{"formula": "ScSb", "case": "(001) film, about 12 Å thick, with Y for the outermost Sc", "xc": "PBEsol", "density of states N(E) averaged over approximately E_F ± 0.2 eV [states/eV per atom]": 0.190}
{"formula": "GeSi3W2", "sg": "Amm2", "case": "(010)-oriented surface, 6.9 Å film", "xc": "r²SCAN", "remark": "doubtful", "density of states N(E) averaged over approximately E_F ± 0.2 eV [states/eV per atom]": 0.583}
{"formula": "Au", "case": "(111) film, about 12 Å thick, with Ag for the outermost Au", "xc": "LDA", "density of states N(E) averaged over approximately E_F ± 0.2 eV [states/eV per atom]": 0.292}
{"formula": "CHf2N2Zr", "sg": "I4/mmm", "case": "(001)-oriented surface, 13.9 Å film", "xc": "PBE", "density of states N(E) averaged over approximately E_F ± 0.2 eV [states/eV per atom]": 0.261}